Simulation summary

MgCr2O4 (Fd-3m), temperature: 600
functional: Boltzmann equation in PET-OMat, on a structure that the potential relaxed and DFT didn't
mode-averaged relative phonon linewidth ⟨Γ/ω⟩ (MLFF + BTE, 600 K): 1.08 %
coherence fraction κ_C/κ_L at 600 K (MLIP, BTE): 3.17 %
relative contribution of four-phonon processes to the scattering of heat-carrying modes at 600 K, from the Boltzmann transport equation with a machine-learned potential: 5.6 %
mean free path above which phonons carry half of the heat at 600 K (Boltzmann transport, machine-learned potential): 67.2 nm

tristrontium uranate (Sr₃UO₆) (P2₁/c), temperature: 600
functional: Boltzmann equation in PET-OMat, on a structure that the potential relaxed and DFT didn't
mode-averaged relative phonon linewidth ⟨Γ/ω⟩ (MLFF + BTE, 600 K): 15.00 %

barium uranate(IV) (BaUO₃) (Pnma), temperature: 600
functional: Boltzmann equation in PET-OMat, on a structure that the potential relaxed and DFT didn't
mode-averaged relative phonon linewidth ⟨Γ/ω⟩ (MLFF + BTE, 600 K): 12.20 %